{"compound": "Na₅TbMo₄O₁₆", "space_group": "I4₁/a", "method": "r2SCAN", "formation enthalpy [eV atom⁻¹]": -2.42}
{"compound": "BaRhPtBi2", "space_group": "P21/m", "method": "r2SCAN+rVV10", "V_zz(Ba) [×10²¹ V/m²]": -2.43, "η of the EFG at Ba": 0.86, "absolute value of eQV_zz/h at the barium nucleus [MHz]": 13.8, "frequency of the uppermost Ba NQR line [MHz]": 7.72, "V_zz(Rh) [×10²¹ V/m²]": 4.01, "η of the EFG at Rh": 0.68}
{"compound": "ScMgRh₂", "space_group": "Fm-3m", "method": "r2SCAN", "unscreened Drude plasma frequency ħω_p [eV]": 5.97, "energy of the lowest plasmon mode [eV]": 9.91, "plasmonic quality factor −ε_1/ε_2 at 633 nm": 0.33, "solar-weighted absorptance of an optically thick sample [%]": 39, "light transmittance τ_v of a 10 nm layer [%]": 32, "mean interband ε″ (800–2500 nm)": 30}
{"compound": "PdTe₂", "space_group": "Pnma", "method": "r2SCAN+rVV10", "DOS at the Fermi level (SOC included) [per eV per atom]": 0.41}
{"compound": "VMoRu", "space_group": "P4/nmm", "method": "r2SCAN", "unscreened Drude plasma frequency ħω_p [eV]": 4.89, "smallest principal Drude plasma energy ħω_p [eV]": 4.38, "energy of the lowest plasmon mode [eV]": 10.93, "plasmonic quality factor −ε_1/ε_2 at 633 nm": 0.14, "solar-weighted absorptance of an optically thick sample [%]": 32, "light transmittance τ_v of a 10 nm layer [%]": 10}
{"compound": "Ni₅Pd₂Pt₂", "space_group": "C2/m", "method": "r2SCAN", "occupation n_3d per Ni atom": 8.7, "nickel 3d band centre (filled states only, Fermi level at zero) [eV]": -2.15, "occupation n_4d per Pd atom": 9.3, "palladium 4d band centre (filled states only, Fermi level at zero) [eV]": -3.32, "occupation n_5d per Pt atom": 9.1, "platinum 5d band centre (filled states only, Fermi level at zero) [eV]": -3.54}
{"compound": "LaCuAl₃", "space_group": "I4mm", "method": "r2SCAN", "elastic tensor component C11 [GPa]": 159, "elastic tensor component C12 [GPa]": 34.8, "elastic tensor component C13 [GPa]": 63.4, "elastic tensor component C33 [GPa]": 132, "elastic tensor component C44 [GPa]": 71.0, "elastic tensor component C66 [GPa]": 61.0}
{"compound": "YScSe₃", "space_group": "C2", "method": "r2SCAN+rVV10", "electron band mass [mₑ]": 0.43}